Computed values

a shorted capacitor of polar (Pca21) HfO2 (001) between VO2-ended SrVO3(001) electrodes, 8 cation planes thick, cubic perovskite SrVO3 strained to fit the film, abrupt single-domain model, polarization counted from cubic fluorite by r2SCAN+rVV10 (remark: not checked against measurements; the electrode is strained by up to 7.2%; an electrode reconstructed) -> polarisation perpendicular to the film for its central atomic structure at E = 0, relative to Fm-3m fluorite 61.7 μC cm⁻², εzz at the film center (relative to bulk at the same in-plane lattice) -0.3 %
alpha-Al2O3 (space group R-3c), Si on Al's site next to interstitial H, charge -1, C3 symmetry, local vibrational mode: the highest of 2, mainly a stretch of Si-H by HSE06 at r2SCAN's lattice (remark: rough, as the stretch pulls hard on its neighbours) -> ω_harm 2848 cm-1
an extra Cu atom in amorphous SiOCN with 11% H, charge 0, mean over cells' lowest sites by DD-PBE0 on r2SCAN geometries (remark: not checked against measurements; the glass is a bond-switching model) -> solution energy relative to a free Cu atom -1.00 eV
the aqueous reaction HCl + Zr(OH)3(NHZrF3) → ZrF3Cl + Zr(OH)3(NH2), undissociated molecules at 1 mol/L in pure water, no explicit solvent by ωB97M-V/C-PCM//B3LYP-D4 (remark: checked against only a few measurements) -> ΔG of reaction (25 °C) -58.2 kJ/mol
OH-terminated α-cristobalite SiO2(101) bearing 4.9 single Si–OH groups per square nanometer, Cl atom (in Cl2H2NSi; bonded to Si; one of 2 alike) of the adsorbed product of the step O-SiCl3* + NH3 → O-SiCl2(NH2)* + HCl (earlier: SiCl4 binds at O-H and loses Cl as HCl), 0.61 nm⁻² coverage by r2SCAN+rVV10 (remark: the product may have lower forms) -> length of the Cl–Si bond 2.04 Å, height relative to the topmost heavy atom of the surface before adsorption 1.9 Å
β-ZrF4(-111) slab, reaction Zr* + F* + C2H6(g) → Zr(C2H5)* + HF(g) at a top Zr atom (originally bonded to 6 F), cell area 1.80 nm² by ωB97M-V//r2SCAN+rVV10 (remark: not checked against measurements) -> reaction energy for uptake of the ligand 2.35 eV
free-standing (100) slab of monoclinic (P21/c) HfO2 with 6 cation layers, biaxially strained by +3%, no adsorbates by one-shot HSE06 on r2SCAN+rVV10 orbitals and geometries (remark: not checked against measurements) -> E_surf (mean of both faces, relative to the equally strained crystal) 1.7 J m-2, energy above the unstrained bulk P21/c phase 587.0 meV per cation, total energy of the uncleaved crystal at matching strain relative to that of undeformed monoclinic bulk (space group P21/c) 74.8 meV per cation
Sc-doped polar orthorhombic Hf0.5Zr0.5O2 (Pca2₁) with Sc on 6.25% of cation sites and charge-compensating vacancies on 1.56% of O sites, (001) film, -3% biaxial strain, Hf15Zr15Sc2O63 SQS cell, single domain, axis 1 = long axis, axis 3 ∥ P (fluorite reference) by DFT-r2SCAN (remark: not checked against measurements; functionals disagree widely) -> d33,eff of a clamped film along the film normal -0.34 pm/V